First-principles data

Crystal, Symmetry, Case, Functional, Remark, Result
CoSi2, Fm-3m, "(111) cleavage through a layer of substitutional Al on Co sites, fluorite-type structure, 2.05 Al per nm² or 1 per 4 primitive cells of the plane, neutral cell, cut between atomic planes 1.53 Å apart, with Si outermost on both sides", r2SCAN, not checked against measurements, "change in relaxed work of separation per Al atom (bulk-to-surface segregation energy, negative if embrittling) -1.22 eV; relative shift of the relaxed separation work from the pure-crystal value -11.9 %; Griffith work of fracture after relaxation (both fracture surfaces together) 2.96 J/m^2"
Ru, P63/mmc, "(0001) cleavage through a layer of substitutional Al on Ru sites, 7.9 Al per nm² or 1 per 2 primitive cells of the plane, neutral cell, cut between atomic planes 2.13 Å apart", r2SCAN, this method missed its lab check; r2SCAN probably overstates the clean faces' magnetism, "change in relaxed work of separation per Al atom (bulk-to-surface segregation energy, negative if embrittling) -0.81 eV; relative shift of the relaxed separation work from the pure-crystal value -17.8 %"